First-principles data

PBEsol ΔSCF on HSE06 geometries run on amorphous SiO2 capped with amorphous ZrO2, Zr atom (bonded to 8 O at 2.04 to 2.53 Å; 2.1 Å into the amorphous ZrO2 from the interface) in a stack (remark: atoms' shifts narrowly missed their lab check; one small model of the interface) finished: Zr 3d core-level shift with respect to the mean binding energy in the a-ZrO2 interior = 0.29 eV, Zr 3d binding-energy shift in the initial-state approximation, referenced to the mean line inside the amorphous ZrO2 layer = 0.30 eV, final-state contribution to the Zr 3d core-level shift relative to the mean line inside the amorphous ZrO2 = -0.01 eV
r²SCAN ΔSCF run on baddeleyite (zirconia), defect pair of a hydrogen interstitial and chlorine replacing oxygen, charge +2, on the O site with 3 Zr at 2.05 to 2.16 Å, atom: Zr with 6 O at 2.04 to 2.27 Å and 1 Cl at 2.68 Å, 2.7 Å from the defect (remark: such values missed their lab check, which had only other elements) finished: ΔEB(Zr 3d) relative to the perfect crystal = 0.52 eV, Zr 3d BE shift due to initial-state effects, relative to the perfect lattice = 0.58 eV, final-state relaxation contribution to the Zr 3d BE shift from the perfect-lattice value = -0.06 eV